Computed values

| crystal | theory | remark | hopping barrier on the upper terrace [eV] | hopping barrier along the step's foot [eV] | barrier for descending the step by a hop, from its upper edge [eV] | Ehrlich-Schwoebel barrier by a hop (descent saddle less terrace saddle) [eV] | barrier for descending the step by exchange, from its upper edge [eV] | Ehrlich-Schwoebel barrier by exchange (descent saddle less terrace saddle) [eV] |
|---|---|---|---|---|---|---|---|---|
| a single W adatom at an A step (with a square microfacet) of Re(0001) | r2SCAN+rVV10 | this method missed its lab check on barriers | 0.501 | 0.846 | 1.454 | 1.074 | 0.697 | 0.316 |